DFT results

- ordered Mg₀.₂Hg₀.₈S (P3m1, no. 156), uniaxial strain ∥ [11̄00]: -2%: DFT (r2SCAN) unit-cell parameter a 4.115 angstrom, cell length c 34.02 angstrom, calculated density 6.474 g/cm3, average nearest-neighbour interatomic distance 2.531 angstrom, shortest Mg–neighbor distance in the first coordination shell 2.444 angstrom, maximum first-shell bond length around magnesium 2.497 angstrom
- FeGaI₆ (iron gallium iodide) (Cm, no. 8), external pressure of 0.5 GPa: r2SCAN+D3(BJ) max. atomic spin moment ms 3.679 μ_B